We ran MACE-MPA-0+D3(BJ) (machine-learned potential) on a Sc-for-Zr substitution in ZrTe$_5$ (zirconium pentatelluride) [Cmcm, orthorhombic] (substituted fraction x = 1/6) and found that its substitution energy E$_{sub}$ is -0.09 eV.
We ran DFT-r2SCAN on a S-for-B substitution in Ba$_2$Pt$_6$BGe [R$\bar{3}$m, rhombohedral] (substituted fraction x = 1/4) and found that its substitution energy E$_{sub}$ is 0.32 eV.